Calculated properties

| Formula | Functional | Remark | Minimum adsorbate–surface I–Ti distance [angstrom] | Minimum adsorbate–surface I–Si distance [angstrom] | Shortest silicon-silicon bond from adsorbate to surface [angstrom] | Minimum adsorbate–surface Si–Ti distance [angstrom] | max. I-Si bond length (adsorbate) [angstrom] | Si-H bond length of the adsorbed species [angstrom] |
|---|---|---|---|---|---|---|---|---|
| SiHI2/C49-TiSi2(021) (Si-terminated, a < c < b) | rev-vdW-DF2 | the surface itself rearranges; some starts fell apart, so it may be short-lived | 2.80 | 2.65 | 2.34 | 2.54 | 2.94 | 1.50 |